Calculated properties

In₃ScO₆ (R3)
functional: PBE
conduction-band effective mass: 0.26 mₑ

Pb2ZrTiO6 (P4/mmm)
functional: LDA
conduction-band effective mass: 0.27 mₑ

MgZn₃O₄ (P3m1), under biaxial strain of -1% in the (101̄0) plane
functional: PBEsol
conduction-band effective mass: 0.21 mₑ

Na2CuF4 (P21/c), +3% uniaxial strain along [010]
functional: PBE
remark: doubtful
conduction-band effective mass: 5.32 mₑ

YLuO₃ (Pm3̄m)
functional: r2SCAN
conduction-band effective mass: 0.59 mₑ

BVO₄ (I4̄), +1.6% [110] uniaxial strain, lateral dimensions fixed
functional: vdW-DF
remark: doubtful
conduction-band effective mass: 2.91 mₑ

ScGaN₂ (P3m1), [112̄0]–[0001] shear strain: +5.4%
functional: LDA
conduction-band effective mass: 0.27 mₑ

CsRbSnF₆ (P3m1), under biaxial strain of +2% in the (101̄0) plane
functional: LDA
conduction-band effective mass: 0.67 mₑ

WMoTe₄ (Pmmn)
functional: r2SCAN+rVV10
remark: doubtful: the k-points may have missed a band edge, or a crossing of bands
conduction-band effective mass: 0.55 mₑ

strontium zirconate (SrZrO₃) (Pm3̄m), at the lattice parameters of SrTiO₃
functional: revTPSS
conduction-band effective mass: 0.43 mₑ

NaKGeF₆ (F4̄3m)
functional: PBE
conduction-band effective mass: 0.68 mₑ

Tl₂ZnTiS₄ (C2/m)
functional: PBE
remark: doubtful
conduction-band effective mass: 0.59 mₑ

Ga2AlPAs2 (P3m1)
functional: r2SCAN
conduction-band effective mass: 0.09 mₑ

Ga₄PAs₃ (P3m1), at 3 GPa
functional: TASK
conduction-band effective mass: 0.19 mₑ
observed: GaP0.25As0.75 (alloy, F-43m): electron mass 0.15 m_e (5.7e+18 carriers per cm³, 300 K, n-type, reflectivity and Faraday rotation)

ScBi₂FeO₆ (R3), +3% equibiaxial strain in (0001), other strain components zero
functional: PBE
conduction-band effective mass: 3.31 mₑ

ZrSi₂O₆ (C222), under biaxial strain of +2.4% in the (001) plane
functional: PBE
conduction-band effective mass: 0.68 mₑ